Computed values

Calculations on an O atom (bonded to 3 Ga; 1.84 Å from the defect) at an O vacancy with two H 2.7 and 4.2 Å away (charge +2; as one H on metal and a hydroxyl; the missing O was bonded to 3 Ga; the metals nearest to the vacant site are Ga at 2.0 Å, Ga at 2.1 Å, Ga at 2.4 Å, Ga at 2.8 Å and Ga at 3.4 Å) in Ga-Zn-O in the amorphous phase (Ga:Zn at. ratio 5:1) with DFT-r2SCAN (remark: not checked against measurements; a learned potential made the glass; without the cell's charged background, about 0.2 eV higher per unit of positive charge; with the core hole its sign may differ) yield an initial-state O 1s binding-energy shift (relative to its element's mean in the defect-free film) of 0.22 eV and an initial-state O 1s binding-energy shift (relative to the same atom without the defect) of 0.86 eV.

Calculations on an O atom (bonded to 3 In and 1 Zn; 3.17 Å from the defect) at an O vacancy (charge +2; the missing O was bonded to 2 In and 1 Ga; nearest metals Ga at 2.1 Å, In at 2.4 Å, In at 2.4 Å, In at 3.5 Å and Ga at 3.7 Å) in amorphous In-Ga-Zn oxide (In:Ga:Zn = 3:2:1) with DFT-r2SCAN (remark: not checked against measurements; a learned potential made the glass; without the cell's charged background, about 0.2 eV higher per unit of positive charge; with the core hole its sign may differ) yield an initial-state O 1s binding-energy shift (relative to its element's mean in the defect-free film) of -0.22 eV and an initial-state O 1s binding-energy shift (relative to the same atom without the defect) of 0.21 eV.

Calculations on an O atom (bonded to 1 Ga and 3 Zn; 3.87 Å from the defect) at an O vacancy holding one H (charge +1; as H on metal; the missing O was bonded to 4 Zn; nearest metals Zn at 1.9 Å, Zn at 2.0 Å, Zn at 2.0 Å, Zn at 2.4 Å and Zn at 3.1 Å) in Ga-Zn-O in the amorphous phase (Ga:Zn at. ratio 1:5) with DFT-r2SCAN (remark: not checked against measurements; a learned potential made the glass; without the cell's charged background, about 0.2 eV higher per unit of positive charge; with the core hole its sign may differ) yield an initial-state O 1s binding-energy shift (relative to its element's mean in the defect-free film) of 0.02 eV and an initial-state O 1s binding-energy shift (relative to the same atom without the defect) of -0.15 eV.

Calculations on an O atom (bonded to 3 In; 3.95 Å from the defect) at interstitial H (charge +1; as a hydroxyl; nearest metals Ga at 2.4 Å, In at 2.6 Å, In at 2.6 Å, In at 2.7 Å and In at 2.9 Å) in In-Ga-O in the amorphous phase (In:Ga at. ratio 1:1) with DFT-r2SCAN (remark: not checked against measurements; a learned potential made the glass; without the cell's charged background, about 0.2 eV higher per unit of positive charge; with the core hole its sign may differ) yield an initial-state O 1s binding-energy shift (relative to its element's mean in the defect-free film) of -0.02 eV and an initial-state O 1s binding-energy shift (relative to the same atom without the defect) of 0.25 eV.

With DFT-r2SCAN, we obtain for an O atom (bonded to 4 In; 3.43 Å from the defect) at an O vacancy (charge 0; the missing O was bonded to 4 In; nearest metals In at 1.7 Å, In at 2.4 Å, In at 2.5 Å, In at 2.8 Å and Zn at 3.7 Å) in In-Zn-O in the amorphous phase (In:Zn at. ratio 2:1) (remark: not checked against measurements; a learned potential made the glass; includes a lasting rearrangement of the glass; with the core hole its sign may differ) an initial-state O 1s binding-energy shift (relative to its element's mean in the defect-free film) of 0.15 eV and an initial-state O 1s binding-energy shift (relative to the same atom without the defect) of 0.54 eV.

With DFT-r2SCAN, we obtain for an O atom (bonded to 2 Ga and 2 Zn; 2.93 Å from the defect) at interstitial H (charge +1; as a hydroxyl; nearest metals Zn at 2.5 Å, Ga at 2.5 Å, Ga at 2.6 Å, Zn at 2.6 Å and Ga at 2.7 Å) in amorphous mixed oxide of indium, gallium and zinc in the atomic proportions 1:4:1 (remark: not checked against measurements; a learned potential made the glass; without the cell's charged background, about 0.2 eV higher per unit of positive charge; with the core hole its sign may differ) an initial-state O 1s binding-energy shift (relative to its element's mean in the defect-free film) of -0.03 eV and an initial-state O 1s binding-energy shift (relative to the same atom without the defect) of -0.24 eV.

Calculations on an O atom (bonded to 2 Ga and 1 Zn; 3.10 Å from the defect) at an O vacancy holding two H (charge +2; as one H on metal and a hydroxyl; the missing O was bonded to 2 Ga and 2 Zn; nearest metals Ga at 1.9 Å, Zn at 1.9 Å, Ga at 2.4 Å, Zn at 2.5 Å and Zn at 3.3 Å) in Ga-Zn-O in the amorphous phase (Ga:Zn at. ratio 2:1) with DFT-r2SCAN (remark: not checked against measurements; a learned potential made the glass; without the cell's charged background, about 0.2 eV higher per unit of positive charge; with the core hole its sign may differ) yield an initial-state O 1s binding-energy shift (relative to its element's mean in the defect-free film) of -0.22 eV and an initial-state O 1s binding-energy shift (relative to the same atom without the defect) of 0.22 eV.

Calculations on an O atom (bonded to 3 Ga; 2.87 Å from the defect) at interstitial H (charge -1; as H on metal; nearest metals Ga at 1.6 Å, In at 2.3 Å, Ga at 3.0 Å, In at 3.1 Å and Ga at 3.2 Å) in In-Ga-O in the amorphous phase (In:Ga at. ratio 1:5) with DFT-r2SCAN (remark: not checked against measurements; a learned potential made the glass; usually not the lowest form at this charge; without the cell's charged background, about 0.2 eV higher per unit of positive charge; with the core hole its sign may differ) yield an initial-state O 1s binding-energy shift (relative to its element's mean in the defect-free film) of -0.26 eV and an initial-state O 1s binding-energy shift (relative to the same atom without the defect) of 0.01 eV.

With DFT-r2SCAN, we obtain for an O atom (bonded to 5 Zn; 3.42 Å from the defect) at an O vacancy holding one H (charge +1; as H on metal; the missing O was bonded to 1 In and 3 Zn; nearest metals Zn at 1.8 Å, Zn at 2.0 Å, In at 2.4 Å, Zn at 2.5 Å and Zn at 3.0 Å) in In-Zn-O in the amorphous phase (In:Zn at. ratio 1:3) (remark: not checked against measurements; a learned potential made the glass; without the cell's charged background, about 0.2 eV higher per unit of positive charge; with the core hole its sign may differ) an initial-state O 1s binding-energy shift (relative to its element's mean in the defect-free film) of 0.01 eV and an initial-state O 1s binding-energy shift (relative to the same atom without the defect) of 0.06 eV.

With DFT-r2SCAN, we obtain for an O atom (of a hydroxyl; neighbours In at 2.34 Å (which has 6 O), In at 2.37 Å (6 O), In at 2.38 Å (5 O), In at 2.48 Å (6 O); H at 0.983 Å; 0.98 Å from the defect) at interstitial H (charge -1; as a hydroxyl; nearest metals In at 2.4 Å, In at 2.6 Å, In at 2.6 Å, In at 2.9 Å and In at 2.9 Å) in amorphous In2O3 (remark: not checked against measurements; a learned potential made the glass; it may ionize in a larger cell; metals trap two of the electrons, and in HSE06 such forms are almost never as stable as charge +1; includes a lasting rearrangement of the glass; without the cell's charged background, about 0.2 eV higher per unit of positive charge; with the core hole its sign may differ) an initial-state O 1s binding-energy shift (relative to its element's mean in the defect-free film) of 0.59 eV and an initial-state O 1s binding-energy shift (relative to the same atom without the defect) of 0.52 eV.

Calculations on an O atom (bonded to 1 In and 3 Zn; to 2 In and 2 Zn without the defect; 3.62 Å from the defect) at interstitial H (charge -1; as a hydroxyl; nearest metals In at 2.5 Å, In at 2.6 Å, In at 2.8 Å, In at 2.9 Å and In at 3.3 Å) in In-Zn-O in the amorphous phase (In:Zn at. ratio 1:2) with DFT-r2SCAN (remark: not checked against measurements; a learned potential made the glass; metals trap two of the electrons, and in HSE06 such forms are almost never as stable as charge +1; includes a lasting rearrangement of the glass; without the cell's charged background, about 0.2 eV higher per unit of positive charge; with the core hole its sign may differ) yield an initial-state O 1s binding-energy shift (relative to its element's mean in the defect-free film) of -0.37 eV and an initial-state O 1s binding-energy shift (relative to the same atom without the defect) of -0.21 eV.

Calculations on an O atom (bonded to 1 Ga and 2 Zn; 2.82 Å from the defect) at an O vacancy holding two H (charge 0; as two H on metals; the missing O was bonded to 2 Ga and 1 Zn; nearest metals Ga at 1.8 Å, Zn at 2.0 Å, Zn at 3.0 Å, Zn at 3.1 Å and Ga at 3.2 Å) in Ga-Zn-O in the amorphous phase (Ga:Zn at. ratio 1:1) with DFT-r2SCAN (remark: not checked against measurements; a learned potential made the glass; includes a lasting rearrangement of the glass; with the core hole its sign may differ) yield an initial-state O 1s binding-energy shift (relative to its element's mean in the defect-free film) of -0.49 eV and an initial-state O 1s binding-energy shift (relative to the same atom without the defect) of 0.00 eV.